[PBEsol] bare Mo(110), band of the C-H stretch of CH3 bonded to two Mo and Pt (the 2nd highest in wavenumber of 3 such; one mode per cell) at the reacting site after the step Pt(MeCp)Me3 → Pt(MeCp)Me2* + Me*, 1.1 nm² cell (remark: not checked against measurements; other bonds also changed, which the equation doesn't show; the product may have lower forms): infrared intensity (per cell, field normal to the surface) = 0.2 km/mol
[PBEsol on HSE06 geometries] baddeleyite-type HfO2, substitutional tungsten impurity at the hafnium site paired with an oxygen interstitial (W_Hf–O_i), charge -1, spin 1/2, about C1 symmetry, nucleus: W with 8 O at 1.96 to 2.33 Å, part of the defect and with the most spin: net spin on the atom (in its Voronoi cell) = 0.704 electrons
[harmonic transition-state theory on optB88-vdW//rev-vdW-DF2] the reaction AlH(CH3)2* → AlH(CH3)* + CH3* on Al/Ir-terminated IrAl(110) precovered with 2.9 CH2CHCH2 per nm², 1.02 nm² cell (remark: the same calculation in rev-vdW-DF2 missed its lab check on clean surfaces' barriers; the barrier may be far too high, as the path may not begin at the reactant's lowest pose): log10 of the forward rate constant in s⁻¹ (200 °C) = 0.4, log10 of the forward rate constant in s⁻¹ (300 °C) = 2.6, log10 of the forward rate constant in s⁻¹ (400 °C) = 4.1, log10 of the reaction probability per collision from the gas (300 °C, if the layer doesn't block it) = 0.0
[r2SCAN+rVV10] Cr-doped zinc-blende GaN (25% of cations replaced), cell and ions relaxed to zero stress, single Ga36Cr12N48 SQS cell: volume per cation site = 22.68 Å³, net spin moment of the cell (from a start with parallel spins) = 36 μB
[r2SCAN + harmonic transition-state theory] a regular O atom near the interface of SiO2 on Si0.5Ge0.5(001) strained to Si, 0.1 Å into the Si0.5Ge0.5 from interface 2, total charge +1, reaction: H in a bond of the channel → H on the interface's O (remark: one path at one site in one model; more than one step, with one saddle converged; only H's modes are counted; no tunnelling; not checked against measurements): kinetic isotope effect on the forward rate, hydrogen over deuterium (at 125 °C) = 2.6, kinetic isotope effect on the forward rate, hydrogen over deuterium (at 400 °C) = 1.8, kinetic isotope effect on the reverse rate, hydrogen over deuterium (at 125 °C) = 5.9, kinetic isotope effect on the reverse rate, hydrogen over deuterium (at 400 °C) = 2.8
[HSE06] N on O's site near the interface of SiO2 on the polar faces of Al0.25Ga0.75N, 5.6 Å into the amorphous SiO2 from interface 1, the metal face, (0001), of Al0.25Ga0.75N against SiO2, at a site bonded to 2 Si (remark: one site in one model): net spin moment (charge state 0) = 1 μB, length of the N atom's shortest bond, to Si (charge state 0) = 1.726 Å, intrinsic atomic orbital (IAO) charge of the N atom (charge state 0) = -0.80 e, largest Hirshfeld spin of one atom, on N (charge state 0) = 0.77 μB
[DD-PBE0 on HSE06 geometries] α-Al2O3 [R-3c], F on O's site next to Zr on Al's site, charge -1, spin 1/2, about C1 symmetry, nucleus: Al with 5 O at 1.89 to 2.05 Å, 3.06 Å from the atom with the most spin: quadrupole coupling eQVzz/h of ²⁷Al = -10.7 MHz, net spin on the atom (in its Voronoi cell) = 0.014 electrons
[PBEsol ΔSCF on HSE06+D3(BJ) geometries] a-Al2O3/ML-MoS2, added F atom (bonded to 2 Al at 1.77 to 2.04 Å with an angle of 126°; 2.0 Å into the amorphous Al2O3 from the interface) at an O dangling bond (backed by two Al) with F in place of the O (charge 0; 2.0 Å into the amorphous Al2O3 from the interface) in a stack (remark: atoms' shifts narrowly missed their lab check; one small model of the interface): core-level F 1s binding energy (from the valence band maximum of monolayer MoS2, calibrated to one measured line) = 684.97 eV
[DD-PBE0] H-occupied O vacancy in amorphous In-Al oxide with In:Al = 2:1, site-averaged (remark: a learned potential made the glass; not checked against measurements; in r2SCAN it would probably ionise first at some sites): lowest single-hop barrier (charge +1, H moves among the metals) = 1.22 eV
[r2SCAN on r2SCAN+rVV10 geometries] Si46N32C26H28 model of a-SiCN:H at 21 at% H, reaction Si-C + HCl → Si-Cl + H-C of one molecule with one Si-C bond, min. found across such bonds (remark: barely checked against measurements; the glass is a bond-switching model; this glass's gap and easiest reactions may be those of defects; probably about 0.2 eV too low, to judge by coupled cluster on molecules; the molecule may have easier ways to react): transition-state energy (relative to the free gas and the empty glass) = 0.75 eV
[B3LYP-D4/C-PCM] aqueous-phase rupture of the Si–H bond of Si(OH)3-H by the HF2⁻ anion, with the NH4⁺ cation, reactants plus 3 explicit H2O, preformed etchant complex conc. 1 M, associative mechanism (remark: this method missed its lab check): Gibbs energy rise at 25 °C (between the two points that set ωB97M-V's barrier) = 73.5 kJ/mol
[rev-vdW-DF2] (101)-oriented alpha-cristobalite SiO2 with 4.9 Q3 Si-OH surface sites per nm², band of the O-H stretch of OH bonded to Hf and Si (one mode per cell) at the reacting site before the step Hf-O-H* + TiCl4 → Hf-O-TiCl3* + HCl (earlier: HfCl4 binds at O-H and loses Cl as HCl, then H2O replaces the grafted group's Cl with OH, releasing HCl (three times)), 1.6 nm² per periodic cell (remark: not checked against measurements): infrared intensity (per cell, field normal to the surface) = 14 km/mol
[HISS] N on the O site near the interface of SiO2 on Si3N4, within a-SiO2, 5.2 Å beyond interface 2, first shell of 2 Si (remark: one site in one model; shallow levels aren't counted): stable charge with the Fermi level at the VBM of amorphous Si3N4 = 0.00 e, stable charge with the Fermi level at the CBM of amorphous Si3N4 = -1 e
[r2SCAN+rVV10] Ta2O5 (amorphous, OH surface density 4.7/nm²), etch step *Ta + *OH + HI(g) → *Ta-I + H2O(g) (HI turning OH into H2O), initial-state d(Ta–O) = 1.86, 1.90, 1.93, 1.97, 2.16, 2.17 Å, 1.27 nm² surface cell (remark: one patch of a glass that a learned potential made; the saddle covers only a later part of the step; the surface is metastable, as it has a lower form): Ta-I distance at the transition state (a bond that the reaction forms) = 3.45 Å, O-H distance at the transition state (a bond that the reaction forms) = 0.98 Å, I-H distance at the transition state (a bond that the reaction breaks) = 2.40 Å, O-Ta distance at the transition state (a bond that the reaction breaks) = 2.26 Å
[harmonic transition-state theory on rev-vdW-DF2] dissociation step *Al(CH3)3F → *Al(CH3)2F + *CH3 on the (111) facet of Pt (remark: this method missed its lab check on barriers; a bond is so stretched that an adsorbate may be little more than its pieces): log10 of the forward rate constant in s⁻¹ (200 °C) = 11.0, log10 of the forward rate constant in s⁻¹ (300 °C) = 11.3, log10 of the forward rate constant in s⁻¹ (400 °C) = 11.5, log10 of the backward rate constant in s⁻¹ (300 °C, per site at unit coverages) = 4.5
[HSE06] c-BN, substitutional silicon impurity at the boron site paired with a vacancy on the boron sublattice (Si_B–V_B), lowest-energy configuration for each charge state (remark: not checked against measurements): lowest principal value of the elastic dipole (positive if it expands the crystal) (charge 0) = 16.1 eV, middle principal value of the elastic dipole (positive if it expands the crystal) (charge 0) = 17.2 eV, highest principal value of the elastic dipole (positive if it expands the crystal) (charge 0) = 24.7 eV
[PBE0-D3(BJ)/SMD//B3LYP-D4] SiH(SiH3)F-SiH3 + OH⁻ + N(CH3)4⁺ (aqueous Si–Si cleavage, Si cluster model), reactants plus 3 explicit H2O, preformed etchant complex conc. 1 M, associative mechanism (remark: this method missed its lab check): Gibbs energy barrier at 25 °C (largest rise from the reactants or any minimum reached first) = 30.9 kJ/mol, log10 of the Eyring rate per bond in s⁻¹ (25 °C, 1 mol/L of preassociated etchant) = 7.4
[LAK on r2SCAN geometries] non-crystalline Ga-Zn oxide of metal composition Ga:Zn = 2:1, Zn atom (bonded to 4 O; 4.00 Å from the defect) at interstitial H (charge +1; as a hydroxyl; nearest metals Zn at 2.4 Å, Ga at 2.4 Å, Ga at 2.5 Å, Zn at 2.6 Å and Ga at 2.7 Å) (remark: such values missed their lab check; a learned potential made the glass): quadrupole coupling C_Q of ⁶⁷Zn = 17.5 MHz
[r2SCAN] interstitial Mg atom in amorphous hydrogenated silicon carbonitride, a-SiCN:H, containing 21 at.% H, q = +2, midgap Fermi level, mean over the most stable site in each supercell (remark: not checked against measurements; the glass is a bond-switching model; the guest binds to a flaw of the glass in some cells): solution energy (against bulk Mg) = -0.32 eV, solution energy (against a free Mg atom) = -2.03 eV
[r2SCAN] ZrC [Fm-3m, No. 225], interstitial zinc (Zn_i) (remark: not checked against measurements): solution energy (against bulk Zn) = 5.52 eV
[LAK ΔSCF on r2SCAN geometries] amorphous Ga-Zn oxide (Ga:Zn = 1:1), Ga atom (with a share of the trapped electrons; neighbours O at 1.86, 1.90 and 1.98 Å; nearest metal Zn at 2.44 Å; 3.14 Å from the defect) at an O vacancy holding one H (charge -1; as H on metal; the missing O was bonded to 2 Ga and 1 Zn; nearest metals Zn at 1.7 Å, Ga at 1.9 Å, Zn at 2.5 Å, Zn at 3.0 Å and Ga at 3.1 Å) (remark: not checked against measurements; a learned potential made the glass; metals trap two of the electrons; includes a lasting rearrangement of the glass; without the cell's charged background, about 0.2 eV higher per unit of positive charge): core-level Ga 2p binding-energy shift (relative to its element's mean in the defect-free film) = -0.67 eV
[r2SCAN+rVV10//rev-vdW-DF2] SiH3Cl* → SiH2Cl* + H* on W-precovered, Si-terminated tetragonal WSi2(112) (18.5 W/nm²), slab cell with a surface area of 1.24 nm² (remark: the same calculation in rev-vdW-DF2 missed its lab check on clean surfaces' barriers; the surface itself rearranges; the layer rearranges into a higher form than its reference, and a lower one may exist; the layer is metastable; only an estimate, as no saddle converged; a reactant or product has no intact minimum): energy of the transition state relative to the gas-phase reactant = -2.88 eV
[PBEsol on rescaled r2SCAN geometries] RhSi [Pnma, No. 62], interstitial bromine (Br_i), kick-out configuration with Br on the Si site, in equilibrium with 1 bar Br2, provided no compound precipitates (remark: not checked against measurements; the lowest interstitial has a host atom off its site, which may take a high barrier to reach; the small cell strains the interstitial, raising its energy): log10 of the solubility in Br atoms per host atom (100 °C) = -81.5, log10 of the solubility in Br atoms per host atom (400 °C) = -47.2, log10 of the solubility in Br atoms per host atom (800 °C) = -31.2
[PBEsol] β-Si3N4(0001) with 6.0 NH2 and 6.0 NH per nm², band of the symmetric N-H stretch of NH2 bonded to Hf (3 modes per cell) at the reacting site after the step N-HfCl(NH2)2* + NH3 → N-Hf(NH2)3* + HCl (earlier: HfCl4 binds at N-H and loses Cl as HCl, then NH3 replaces the grafted group's Cl with NH2, releasing HCl (twice)), 1.5 nm² cell (remark: such values missed their lab check in r2SCAN+rVV10; the product may have lower forms): harmonic wavenumber (intensity-weighted mean) = 3397 cm-1
[PBE0-D3(BJ)/SMD//B3LYP-D4] H3PO4-induced splitting of Si(OH)2F-OSi(OH)3 (SiO2 model cluster) at its Si–O bond under aqueous conditions, plus 4 explicit H2O, etchant conc. 1 M, proceeding associatively (remark: this method missed its lab check): Gibbs energy of the product complex relative to the separated reactants (25 °C) = 21.9 kJ/mol
[r2SCAN] β-Ga2O3 [C2/m, No. 12], substitutional nitrogen impurity at the oxygen site paired with a vacancy on the oxygen sublattice (N_O–V_O), on O bonded to 4 Ga at 2.01 Å on average and O bonded to 4 Ga at 2.01 Å on average, magnetization 1 μB per cell at charge +2 and 0 μB per cell at charge +1, not the lowest-energy form at charge +2 (remark: such values missed their lab check): effective phonon energy (charge +2, along the +2/+1 configuration coordinate) = 29 meV, relaxation energy (charge +1, from the geometry of charge +2) = 1.46 eV, Huang Rhys factor (charge +1, from the geometry of charge +2) = 32, effective phonon energy (charge +1, along the +2/+1 configuration coordinate) = 41 meV, emission width at 0 K (electron capture at charge +2) = 0.56 eV
[HSE06 on r2SCAN geometries] extra tungsten atom in amorphous SiOₓ where x = 1.5, E_F halfway between the valence and conduction band edges (remark: not checked against measurements; the glass is a bond-switching model; no lower charge was tried): most stable charge state = 0.00 e
[r2SCAN+rVV10 on r2SCAN geometries] La atom inserted into amorphous Si4O5N2, E_F halfway between the valence and conduction band edges (remark: not checked against measurements; a learned potential made the glass): most stable charge state = 1 e
[r2SCAN with half a core hole] amorphous In-Ga oxide (In:Ga = 1:5), O atom (neighbours Ga at 1.93 Å (which has 4 O), Ga at 1.96 Å (4 O), Ga at 2.00 Å (5 O); 1.98 Å from the defect) at an O vacancy (charge +2; the missing O was bonded to 3 Ga; nearest metals Ga at 1.8 Å, Ga at 2.0 Å, Ga at 2.3 Å, Ga at 2.5 Å and Ga at 3.2 Å) (remark: such values missed their lab check; a learned potential made the glass; includes a lasting rearrangement of the glass): shift of the onset of the O K-edge absorption (relative to the same atom without the defect) = -0.28 eV, shift of the centroid of the O K-edge absorption (relative to the same atom without the defect) = -0.97 eV
[r2SCAN] non-crystalline In-Ga oxide of metal composition In:Ga = 1:1, O atom (bonded to 1 In and 2 Ga; 3.03 Å from the defect) at an O vacancy holding two H (charge 0; as two H on metals; the missing O was bonded to 3 Ga; nearest metals Ga at 1.6 Å, Ga at 2.1 Å, Ga at 2.4 Å, In at 3.3 Å and Ga at 3.4 Å) (remark: such values missed their lab check; a learned potential made the glass; includes a lasting rearrangement of the glass): quadrupole coupling C_Q of ¹⁷O = 4.98 MHz, field-gradient asymmetry η = 0.50
[LC-ωPBE-D3(BJ)/SMD//B3LYP-D4] conversion of HBr and Al(OH)2(PH2)(H2O) to PH3 and AlBr(OH)2(H2O) in an aqueous medium, 1 M in pure H2O, no dissociation, no explicit solvent waters (remark: checked against only a few measurements): Gibbs energy of reaction at 25 °C = -125.3 kJ/mol
[r2SCAN] amorphous multicomponent oxide with In, Ga and Zn cations in a mole ratio of 1:4:1, O atom (of a hydroxyl; neighbours Zn at 2.01 Å (which has 4 O), In at 2.16 Å (5 O); H at 0.966 Å; 0.97 Å from the defect) at interstitial H (charge -1; as a hydroxyl; nearest metals Zn at 2.7 Å, In at 2.7 Å, In at 3.1 Å, Zn at 3.2 Å and Ga at 3.3 Å) (remark: such values missed their lab check; a learned potential made the glass; metals trap two of the electrons, and in HSE06 such forms are almost never as stable as charge +1): quadrupole coupling C_Q of ¹⁷O = -6.77 MHz, field-gradient asymmetry η = 0.57